| Compound | Space group | Functional | Average volume per atom [Å³ per atom] |
|---|---|---|---|
| In4Al2B2Sb3As5 | Amm2 | SCAN | 24.8 |
| orthorhombic NaBiS₂ | Fdd2, orthorhombic | PET-OMAD-S (machine-learned potential) | 23.2 |
| monoclinic Si₃Ge₃N₈ | Pm, monoclinic | PBE | 11.6 |
| rhombohedral Pb₄SnSe₅ | R3̄m, rhombohedral | PBE | 29.6 |
| monoclinic Sn₃SiO₈ | C2/m, monoclinic | PBEsol+D3 | 11.1 |
| tetragonal Re₃MoO₁₂ | P4/mmm, tetragonal | PBE | 13.7 |
| B1 BaO | - | PBE | 22.1 |
| tetragonal Mg₂LiNi₃In₂ | P4̄m2, tetragonal | PBEsol | 14.7 |